Computed values

Compound & Symmetry & Method & Result \\
\hline
Cs$_{6}$H$_{3}$ClF$_{2}$ & C2/m & r2SCAN+rVV10 & electrons per atom (filled shells, F 2p) 5.8; band centre from the valence band top (filled shells, F 2p) -2.99 eV \\
C$_{14}$H$_{12}$CoN$_{2}$O$_{10}$ & P$\bar{1}$ & r2SCAN+rVV10 & electrons per atom (filled shells, C 2p) 2.3; band centre from the valence band top (filled shells, C 2p) -6.42 eV; electrons per atom (filled shells, O 2p) 4.7; band centre from the valence band top (filled shells, O 2p) -5.14 eV \\
YNi$_{3}$Ga$_{2}$ & P6/mmm & r²SCAN & electrons per atom (filled shells, Y 4d) 2.1; band centre from the Fermi level (filled shells, Y 4d) -2.73 eV; electrons per atom (filled shells, Ni 3d) 8.8; band centre from the Fermi level (filled shells, Ni 3d) -2.12 eV; electrons per atom (filled shells, Ga 4s) 1.2; band centre from the Fermi level (filled shells, Ga 4s) -7.33 eV \\
Ca$_{2}$Pt$_{5}$Cu$_{2}$In & P4/mbm & r²SCAN & electrons per atom (filled shells, In 5p) 2.3; band centre from the Fermi level (filled shells, In 5p) -3.53 eV \\
Sr$_{3}$Mg$_{2}$Au$_{4}$Ga$_{2}$ & P$\bar{3}$m1 & r²SCAN & electrons per atom (filled shells, Au 5d) 9.8; band centre from the Fermi level (filled shells, Au 5d) -4.87 eV; electrons per atom (filled shells, Ga 4s) 1.6; band centre from the Fermi level (filled shells, Ga 4s) -6.17 eV; electrons per atom (filled shells, Ga 4p) 2.8; band centre from the Fermi level (filled shells, Ga 4p) -2.09 eV \\
CsRb$_{2}$IrBr$_{6}$ & Pmmn & r2SCAN+rVV10 & electrons per atom (filled shells, Cs 5p) 6.0; band centre from the valence band top (filled shells, Cs 5p) -8.16 eV; electrons per atom (filled shells, Rb 4p) 6.0; band centre from the valence band top (filled shells, Rb 4p) -10.31 eV; electrons per atom (filled shells, Ir 5d) 7.6; band centre from the valence band top (filled shells, Ir 5d) -1.97 eV \\
Ca3Pd2Au9 & Immm & r²SCAN & electrons per atom (filled shells, Pd 4d) 9.5; band centre from the Fermi level (filled shells, Pd 4d) -2.45 eV; electrons per atom (filled shells, Au 5d) 9.8; band centre from the Fermi level (filled shells, Au 5d) -4.35 eV \\
Ca$_{3}$MoN$_{3}$ & P6$_{3}$/m & r²SCAN & electrons per atom (filled shells, Mo 4d) 4.4; band centre from the Fermi level (filled shells, Mo 4d) -4.51 eV; electrons per atom (filled shells, N 2p) 4.4; band centre from the Fermi level (filled shells, N 2p) -4.27 eV \\
Sr$_{2}$GeS$_{8}$O$_{28}$ & P2$_{1}$/c & r²SCAN & electrons per atom (filled shells, Ge 4s) 0.6; band centre from the valence band top (filled shells, Ge 4s) -11.02 eV; electrons per atom (filled shells, Ge 4p) 1.1; band centre from the valence band top (filled shells, Ge 4p) -8.15 eV; electrons per atom (filled shells, S 3p) 1.3; band centre from the valence band top (filled shells, S 3p) -6.70 eV \\
β-rubidium oxalate & - & r²SCAN & electrons per atom (filled shells, Rb 4p) 6.0; band centre from the valence band top (filled shells, Rb 4p) -9.19 eV; electrons per atom (filled shells, C 2p) 1.9; band centre from the valence band top (filled shells, C 2p) -6.08 eV; electrons per atom (filled shells, O 2p) 4.8; band centre from the valence band top (filled shells, O 2p) -2.91 eV \\
In$_{2}$Ga$_{8}$Al & P4/mmm & r²SCAN & electrons per atom (filled shells, Ga 4p) 1.9; band centre from the Fermi level (filled shells, Ga 4p) -3.85 eV; electrons per atom (filled shells, Al 3p) 2.0; band centre from the Fermi level (filled shells, Al 3p) -4.29 eV \\
LuVF$_{7}$ & P2$_{1}$/m & r2SCAN+U & electrons per atom (filled shells, F 2p) 5.5; band centre from the valence band top (filled shells, F 2p) -3.86 eV \\